Simulation summary

LAK on r2SCAN geometries predicts that an O atom (neighbours Zn at 1.98 Å (which has 4 O), In at 2.05 Å (4 O), In at 2.11 Å (5 O); 2.74 Å from the defect) at an O vacancy (charge +1; the missing O was bonded to 1 In and 2 Ga; nearest metals Ga at 1.7 Å, In at 1.8 Å, Ga at 2.5 Å, Zn at 3.4 Å and In at 3.4 Å) in low-density non-crystalline InGaZnO4 (mass density 5.53 g/cm³) (remark: a learned potential made the glass; this form is never the stable one in HSE06) has an integrated s spin density within the atom's PAW sphere of 0.005 electrons and a p-projected spin density integrated over the atomic PAW sphere of 0.088 electrons.